Calculated properties

According to ωB97M-V//ωB97X-D3(BJ), dissociative electron attachment to gas-phase YHCl2 yielding H⁻ and YCl2 (remark: not checked against measurements) has a thermochemical threshold at 0 K of 2.32 eV. At the ωB97M-V//ωB97X-D3(BJ) level, gas-phase cleavage of the parent ion IrF2Cl⁺ into the fragment ion IrFCl⁺ and atomic F (remark: not checked against measurements; a ground state's spin is unsure) shows a ΔE of dissociation at 0 K of 3.04 eV. At the HSE06 level, wurtzite GaN with Ca on 16.7% of the cation sites and Ge on 16.7% of the cation sites (stress-free, one quasi-random Ga32Ca8Ge8N48 cell) (remark: not checked against measurements) shows a thickness coupling coefficient kt² of 2.1 %. At the HSE06 on r2SCAN geometries level, an O atom (bonded to 3 In and 1 Zn; to 2 In and 1 Zn without the defect; 3.32 Å from the defect) at an O vacancy (charge 0; the missing O was bonded to 4 In; nearest metals In at 1.7 Å, In at 1.9 Å, In at 2.1 Å, In at 2.6 Å and Zn at 3.2 Å) in amorphous mixed oxide of indium, gallium and zinc in the atomic proportions 5:1:3 (remark: such values missed their lab check; a learned potential made the glass; it may ionize in a larger cell) shows a nuclear quadrupole coupling constant C_Q of ¹⁷O of -2.89 MHz. At the transition-state theory on r2SCAN+rVV10 level, the reaction O-H* + RuCpEt(CO)2 → O-RuEt(CO)2* + CpH (RuCpEt(CO)2 = dicarbonyl(cyclopentadienyl)(ethyl)ruthenium) at a full inhibitor layer of (dimethylamino)trimethylsilane (bound by SiMe3(NMe2) + H* → SiC3H9* + C2H7N; 0.7 per nm²) on SiOCH model surface of methylated a-SiO2 (2.8 Si-CH3/nm², 1.4 OH/nm²) (surface cell area 1.45 nm², p = 10 Pa) (remark: not checked against measurements; one patch of a glass that a learned potential made; the slab may have a lower form; with estimated vibrations) shows a log₁₀ of the net reaction rate per surface site (s⁻¹) at 150 °C, side reactions ignored of -15.6, a log₁₀ of the net reaction rate per surface site (s⁻¹) at 250 °C, side reactions ignored of -12.1 and a log₁₀ of the net reaction rate per surface site (s⁻¹) at 350 °C, side reactions ignored of -10.0. According to detailed balance with unit sticking on optB88-vdW//rev-vdW-DF2, SiHBr3/MoSi2(10-11) (hexagonal phase, Si termination) (remark: the same calculation in rev-vdW-DF2 missed its lab check on binding energies) has a log10 k_des(200 °C) in s⁻¹ of 10.7, a log10 k_des(300 °C) in s⁻¹ of 11.7 and a log10 k_des(400 °C) in s⁻¹ of 12.3. At the r²SCAN level, interstitial Fe at the full screw dislocation core in cubic silicon (Si) in #227 (Burgers vector 1/2⟨110⟩, line along ⟨110⟩, core structure: glide set, reconstructed with a double period, one defect per 15.4 Å of line) (remark: this method missed its lab check) shows a segregation energy from the bulk (charge state +1) to the dislocation core (charge state 0), Fermi level at mid-gap, sign chosen so that positive means attraction of 0.78 eV and a defect–dislocation binding energy for q = 0, positive for attraction of 0.54 eV. At the PW6B95-D3(BJ)//ωB97X-D3(BJ) level, the gas-phase reaction Al(CH3)3 + cyclo[OSiH2OSiH2OSiH2] → Al(OSiH2OSiH2OSiH2CH3)(CH3)2 (second reactant: a molecular model of a siloxane ring of three Si; surface modeled: silica) (remark: not checked against measurements) shows an enthalpic barrier at 298 K from infinitely separated reactants along the singlet reaction path of 17.4 kJ mol⁻¹. At the r²SCAN level, an O atom (bonded to 1 In and 3 Zn; 2.74 Å from the defect) at an O vacancy (charge 0; the missing O was bonded to 1 In and 3 Zn; nearest metals Zn at 1.6 Å, Zn at 1.8 Å, In at 1.9 Å, Zn at 3.1 Å and Zn at 3.2 Å) in amorphous indium-zinc oxide (1:3 In:Zn) (remark: not checked against measurements; a learned potential made the glass; it may ionize in a larger cell; with the core hole its sign may differ) shows an O 1s binding energy shift in the initial-state approximation, relative to the O mean in the pristine film of 0.21 eV and an initial-state contribution to the O 1s binding energy shift, referenced to the same atom with no defect present of 0.01 eV. At the PBEsol on HSE06 geometries level, a Zr-site vacancy (VZr) in m-zirconia (charge -3, spin 1/2, about C1 symmetry, nucleus: Zr with 7 O at 1.96 to 2.32 Å, 4.68 Å from the atom with the most spin) (remark: this charge is never the stable one; the isotropic part is numerically unsure by about 3 MHz; the isotropic part lacks core polarization) shows a ⁹¹Zr Fermi contact term A_iso of -2.50 MHz. According to r²SCAN, a Zn atom (bonded to 4 O; 2.73 Å from the defect) at interstitial H (charge -1; as a hydroxyl; nearest metals Ga at 2.4 Å, Zn at 2.5 Å, In at 2.6 Å, Zn at 2.7 Å and Ga at 3.1 Å) in amorphous mixed oxide of indium, gallium and zinc in the atomic proportions 2:1:1 (remark: not checked against measurements; a learned potential made the glass; metals trap two of the electrons, and in HSE06 such forms are almost never as stable as charge +1; includes a lasting rearrangement of the glass; without the cell's charged background, about 0.2 eV higher per unit of positive charge; with the core hole its sign may differ) has a Zn 1s binding energy shift in the initial-state approximation, relative to the Zn mean in the pristine film of -0.12 eV and an initial-state contribution to the Zn 1s binding energy shift, referenced to the same atom with no defect present of 0.09 eV. According to r2SCAN+rVV10, the reaction Si-N + H2O → Si-OH + H-N of one molecule with one Si-N bond in Si40O40N18C10H14 model of amorphous SiOCN with 11 at.% hydrogen (average of 3 typical bonds) (remark: barely checked against measurements; the glass is a bond-switching model; probably about 0.2 eV too low, to judge by coupled cluster on molecules; at some sites the attacked bond doesn't fully break; at some sites it includes a lasting rearrangement of the glass; at some sites a higher saddle may lie on the way) has a reaction barrier measured from the free molecule and the empty glass of 1.39 eV. According to B2GP-PLYP-D3(BJ)//ωB97X-D3(BJ), the gas-phase dissociative ionization e⁻ + TiCl(OMe) → Ti(OMe) + Cl⁺ + 2 e⁻ (remark: not checked against measurements; a ground state's spin is unsure) has a thermochemical threshold at 0 K of 18.27 eV. According to B2GP-PLYP-D3(BJ)//ωB97X-D3(BJ), the gas-phase dissociative ionization e⁻ + Ir(MeCp)(CO)2 → Ir(CO)2 + MeCp⁺ + 2 e⁻ (remark: not checked against measurements; a ground state's spin is unsure) has a thermochemical threshold at 0 K of 12.27 eV. According to r²SCAN, a Zn atom (neighbours O at 2.07, 2.07, 2.09, 2.11 and 2.22 Å; nearest metal Zn at 2.95 Å; 4.59 Å from the defect) at an O vacancy (charge +1; the missing O was bonded to 3 Ga; nearest metals Ga at 1.9 Å, Ga at 2.1 Å, Ga at 2.4 Å, Ga at 2.8 Å and Zn at 3.1 Å) in amorphous gallium-zinc oxide (2:1 Ga:Zn) (remark: a learned potential made the glass; this form is never the stable one in HSE06) has a s-projected atomic spin population (PAW sphere) of 0.004 electrons, a l = 1 projected spin population in the atom's PAW augmentation sphere of 0.002 electrons and an on-site d spin population (PAW sphere) of 0.001 electrons. According to DD-PBE0 on HSE06 geometries, a Ga-for-In substitution (GaIn) in cubic indium oxide (defect charge +1, S = 1/2, In position (6 × O, d_avg = 2.18 Å), ~C1 point symmetry) has a total spin-up minus spin-down population of the Ga atoms of -0.01 electrons, a total spin-up minus spin-down population of the In atoms of -0.03 electrons and a total spin-up minus spin-down population of the O atoms of 1.03 electrons. According to PBEsol, polar orthorhombic (Pca21) Hf0.5Zr0.5O2 with Y on 6.25% of the cation sites and compensating vacancies on 1.56% of the O sites ((001) film at 0% biaxial strain, one quasi-random Hf15Zr15Y2O63 cell, single domain, axis 1 the long one and 3 along the polarization as counted from fluorite) (remark: not checked against measurements) has an effective thin-film piezoelectric coefficient d33,f (substrate-clamped, along the surface normal) of -3.62 pm/V. At the ωB97M-V//ωB97X-D3(BJ) level, the gas-phase DI channel e⁻ + CoHCl → 2e⁻ + CoH⁺ + Cl (remark: not checked against measurements) shows a thermochemical threshold at 0 K of 12.00 eV. According to a collision-limit estimate on PBE0-D3(BJ), the gas-phase reaction SnCl2(NH3) → SnCl2 + NH3 (remark: not checked against measurements) has an upper limit of log10 k∞ (k∞ in s⁻¹) at 200 °C of 6.9, an upper limit of log10 k∞ (k∞ in s⁻¹) at 300 °C of 8.6 and an upper limit of log10 k∞ (k∞ in s⁻¹) at 400 °C of 9.8. At the PBEsol level, (Mg, Ti)-codoped w-GaN with Mg on 12.5% and Ti on 12.5% of cation sites (stress-free, Ga36Mg6Ti6N48 SQS supercell, one configuration) (remark: the same calculation in r2SCAN+rVV10 missed its lab check) shows an εxx^∞ (x ⊥ c) of 6.21 and an electronic dielectric constant along [0001] of 6.54. According to r2SCAN with half a core hole, an O atom (neighbours Ga at 1.80 Å (which has 4 O), In at 2.14 Å (6 O), In at 2.15 Å (5 O)) in amorphous mixed oxide of indium, gallium and zinc in the atomic proportions 1:2:1 (defect-free, melt-quenched sample 1, broadened by 1 eV, energy scale aligned to the experimental peak of ZnO) (remark: not checked against measurements; a learned potential made the glass) has a X-ray absorption cross-section σ at O K-edge peak 1 of 2 of 1.05 Mb and a X-ray absorption cross-section σ at the 2nd of 2 O K-edge peaks of 1.13 Mb. According to optB88-vdW//rev-vdW-DF2, the elementary step H2O(ads) + Cl(ads) → HCl(ads) + OH(ads) on CsCl-type RuSi(110) with Ru/Si termination (remark: not checked against measurements) has a reaction energy with each species adsorbed separately of 0.38 eV. At the LDA level, a 5-layer stack of MoS2 in AbA BaB CbC BaB AbA stacking (stacking sequence read from the bottom up, capital letters denote anions) (remark: not checked against measurements) shows a valence band edge Ev relative to the vacuum above the top surface of -5.453 eV and a conduction band edge with respect to the vacuum level above the slab of -4.641 eV. At the B2GP-PLYP-D3(BJ)//ωB97X-D3(BJ) level, the gas-phase DI channel e⁻ + MoOClI → 2e⁻ + MoOCl⁺ + I (remark: not checked against measurements) shows a thermochemical threshold at 0 K of 11.44 eV. At the DD-RSH-CAM level, a Nb-for-Ga substitution (NbGa) in gallium arsenide (GaAs) shows a zero-phonon line for electron capture in charge state +1 of 1.30 eV, a reorganisation energy λ for electron capture by a centre of charge +1 of 0.13 eV, a mean phonon energy of the q → q − 1 electron-capture transition with q = +1 of 26 meV, a HR factor S, lower limit (e⁻ capture, charge state +1) of 4.9, a classical barrier for nonradiative electron capture in the +1 charge state of 2.62 eV and an emission peak energy for radiative electron capture in charge state +1 of 1.17 eV. At the ωB97M-V//ωB97X-D3(BJ) level, the gas-phase dissociative electron attachment e⁻ + RhMeF → RhMe + F⁻ (remark: not checked against measurements; a ground state's spin is unsure) shows a thermochemical threshold at 0 K of 0.55 eV. At the PBEsol level, Al at the Cu(111)/TaN(0001) coincidence interface with Ta-terminated WC-type TaN (0.66 nm² of interface per solute atom, surface cell ratio 4:3, relative rotation 30°, residual TaN strain -0.6% / -0.6%) (remark: the same calculation in r2SCAN missed its lab check; an idealized interface, with no sites tried inside the TaN; the conductor would break within itself first) shows a ΔW_sep per solute atom (Rice-Wang), solute on the Cu fracture surface, negative for embrittlement of -0.08 eV. According to a collision-limit estimate on CCSD(T)//PBE0-D3(BJ), the gas-phase reaction Ir(EtCp)(chd) → Ir(EtCp) + chd (chd: 1,3-cyclohexadiene) (remark: not checked against measurements) has an upper limit of log10 k∞ (k∞ in s⁻¹) at 200 °C of -30.1, an upper limit of log10 k∞ (k∞ in s⁻¹) at 300 °C of -21.1 and an upper limit of log10 k∞ (k∞ in s⁻¹) at 400 °C of -14.7. At the optB88-vdW//r2SCAN+rVV10 level, the reaction [S]* + Mo(CO)6 → [S]Mo(CO)5* + CO at a full inhibitor layer of benzenethiol (bound by PhSH → C6H5* + S* + ½ H2; 2.0 per nm²) on clean W(110) (1.48 nm² of surface per supercell) (remark: not checked against measurements; from a constrained structure, not a true saddle) shows a transition-state energy referenced to the reactants at infinite separation of -0.46 eV and a surface reaction barrier starting from the adsorbed state of 0.18 eV. At the LAK on r2SCAN geometries level, an O atom (neighbours Ga at 1.85 Å (which has 3 O), In at 2.14 Å (5 O), In at 2.19 Å (6 O); 3.09 Å from the defect) at an O vacancy (charge +1; the missing O was bonded to 3 Ga; nearest metals Ga at 1.6 Å, Ga at 1.8 Å, Ga at 2.4 Å, Ga at 3.6 Å and Ga at 3.7 Å) in amorphous In-Ga-Zn oxide (In:Ga:Zn = 1:4:1) (remark: not checked against measurements; a learned potential made the glass; this form is never the stable one in HSE06) shows an A_iso(¹⁷O) of -46.0 MHz, a ¹⁷O hyperfine coupling Axx (smallest-magnitude principal value) of -34.3 MHz, a ¹⁷O hyperfine coupling Ayy (intermediate-magnitude principal value) of -34.9 MHz and an oxygen-17 principal hyperfine parameter A of largest magnitude of -68.8 MHz. At the rev-vdW-DF2 level, the clean α-Al2O3(0001) surface with an adsorbed Bi_3 cluster (adsorbed without reacting with the surface) (remark: the same calculation in r2SCAN+rVV10 missed its lab check; the flat form isn't level) shows an energy of the heaped or upright form less the flat-lying form of 0.85 eV. According to scalar-relativistic CCSD(T), an isolated Nb⁰–Hf⁰ atom pair (head-on impact, CM-frame energies, lowest electronic state obtained) (remark: not checked against measurements; lacks spin-orbit coupling, which matters here; less sure, as one determinant describes the pair poorly) has a minimum interatomic separation R_min in a collision at 1 eV of 1.761 Å and a minimum interatomic separation R_min in a collision at 3 eV of 1.700 Å.